Simulation summary

We ran RPBE on a single Sn adatom at a close-packed step on the Au(100) surface (remark: the same calculation in r2SCAN+rVV10 missed its lab check on barriers) and found that its activation energy for adatom hopping on the upper terrace is 0.648 eV, its hop barrier for an adatom attached at the step's foot, moving along the step is 0.335 eV, its downhill hopping barrier across the step, from the upper edge is 0.762 eV, its ΔE_ES for the hopping mechanism, E_TS(descent) − E_TS(terrace) is 0.094 eV, its E_a for step descent by exchange (initial state at the upper step edge) is 0.500 eV and its Ehrlich–Schwoebel barrier for exchange (step-descent saddle energy minus terrace saddle energy) is -0.168 eV.